crystal  system  functional  net Hirshfeld charge on the first reactant moiety [e]  net unpaired spin population on the atoms from the first reactant
post-reaction complex of the ligand exchange WH2Cl3 + AlH3 → WH3Cl2 + AlH2Cl in the gas phase  spin-1/2 state  ωB97X-V  -0.12  0.97